At the r2SCAN+rVV10 level, the rock-salt SSn (110) surface shows an E_vac − E_F of 4.0 eV. In the lab, SSn (Pnma) shows a work function of 4.32 eV (single crystal, 300 K, XPS secondary electron cutoff).

According to r²SCAN, the tetragonal FePd6Tm (114) surface (P4/mmm) has an E_vac − E_F of 4.5 eV.

According to r²SCAN, the orthorhombic B2Mo2W (101) surface (Cmmm) has an E_vac − E_F of 4.9 eV.

According to r²SCAN, the tetragonal BaN2Ni2 (213) surface (I4/mcm) has an E_vac − E_F of 3.3 eV.

According to r²SCAN, the tetragonal Mn4Pd (100) surface (I4/m) has an E_vac − E_F of 3.7 eV.

According to r2SCAN+rVV10, the hexagonal HgNa2Sn (0001) surface (P6_3/mmc) has an E_vac − E_F of 1.8 eV.

According to PBEsol, the trigonal Hf2Ni9Sn (10-11) surface (P-3m1) (without spin polarization) has an E_vac − E_F of 4.3 eV.

According to r²SCAN, the hexagonal CoFe2Sb3 (10-16) surface (P6_3/mmc) has an E_vac − E_F of 4.5 eV.

At the r²SCAN level, the Heusler Co2MnSb (331) surface (Fm-3m) shows an E_vac − E_F of 4.2 eV.

According to r²SCAN, the orthorhombic LiN4Ta3 (010) surface (Pnnm) has an E_vac − E_F of 3.6 eV.

According to r²SCAN, the tetragonal BMn4Si2 (101) surface (I4/mmm) has an E_vac − E_F of 4.2 eV.

According to r²SCAN, the L12 Co3Pt (110) surface has an E_vac − E_F of 4.6 eV.